Calculated properties

tetragonal As1 Ca1 Pd2 Si1 (I4mm) by r²SCAN -> occupation n_4p per As atom 4.0, barycentre of the filled part of the As 4p band referenced to the Fermi energy -3.70 eV
Ca2B2O5 (P21/c) by r²SCAN -> second-order elastic constant C11 124 GPa, second-order elastic constant C12 67.0 GPa, second-order elastic constant C13 73.3 GPa, second-order elastic constant C22 209 GPa, second-order elastic constant C23 53.7 GPa, second-order elastic constant C33 167 GPa